DFT results

With PBEsol on r²SCAN+rVV10 geometries, we obtain for an unsupported 5-cation-layer (111) slab cleaved from ferroelectric o-ZrO2 (Pca21) (polar axis along c, under +3% biaxial strain, clean surfaces) (remark: not checked against measurements) a ΔE_bulk of the parent crystal at the same strain vs. the strain-free m-phase (P21/c) of 118.1 meV per cation and a vacuum level (VL) offset of the +P face with respect to the −P face of -0.34 eV.